Within HSE06, a germanium vacancy (V_Ge) near the interface of SiO$_2$ with (110)-oriented Si$_{0.75}$Ge$_{0.25}$ biaxially strained to match silicon (d = 2.8 Å from interface 1 into Si$_{0.75}$Ge$_{0.25}$, NN: 4 Si) (remark: one site in one model; one charge is only metastable; a nearby site is lower; a lower state of another sort isn't counted; includes a wider rearrangement of the stack; not converged with the cell's size; this method missed its lab check; includes rebonding) is found to have a vertical level above valence band of Si0.75Ge0.25 (charge +1 to 0) of -0.02 eV, a relaxation energy after the vertical transition (charge +1 to 0) of 0.62 eV and a mass-weighted displacement ΔQ between the charge states (+1/0) of 20.6 amu^½ Å.